Bi₂Ti₄O₁₁ [C2/c, No. 15], point defect Nb_Ti, at (0.05, 0.25, 0.64), Wyckoff 8f / hybrid DFT (HSE06) (remark: further charges may be stable) / (+/−) defect level above the top of the valence band 3.51 eV / (+/−) defect level below the bottom of the conduction band 0.09 eV
2H-MoSe₂, point defect Hᵢ / r2SCAN+rVV10 with HSE06 band edges / (+/0) defect level above the top of the valence band 1.05 eV / (+/0) defect level below the bottom of the conduction band 0.34 eV / (0/−) defect level above the top of the valence band 1.39 eV / (0/−) defect level below the bottom of the conduction band 0.00 eV
Y₂SiO₅ [P2₁/c, No. 14], point defect Al_Si / r2SCAN with HSE06 band edges (remark: further charges may be stable) / (0/−) defect level above the top of the valence band 1.26 eV / (0/−) defect level below the bottom of the conduction band 5.26 eV
Cu₂CdSnTe₃S [Cm, No. 8], point defect In_Cd / r2SCAN+rVV10 with HSE06 band edges / (+/0) defect level above the top of the valence band 0.71 eV / (+/0) defect level below the bottom of the conduction band 0.02 eV